r2SCAN+rVV10 run on amorphous Si21In11Te68 (remark: a learned potential made the glass; this method failed its lab check; its conductivities tend to be low) finished: harmonic (Allen-Feldman) thermal conductivity at 100 K = 0.105 W/mK, harmonic (Allen-Feldman) thermal conductivity at 150 K = 0.109 W/mK, harmonic (Allen-Feldman) thermal conductivity at 200 K = 0.111 W/mK, harmonic (Allen-Feldman) thermal conductivity at 250 K = 0.112 W/mK, harmonic (Allen-Feldman) thermal conductivity at 400 K = 0.113 W/mK, harmonic (Allen-Feldman) thermal conductivity at 500 K = 0.113 W/mK
r2SCAN+rVV10 run on amorphous Se-Te-Sb-Ge (20 at.% Te, 17 at.% Sb and 5 at.% Ge, balance Se) (remark: a learned potential made the glass; this method failed its lab check; its conductivities tend to be low) finished: harmonic (Allen-Feldman) thermal conductivity at 600 K = 0.148 W/mK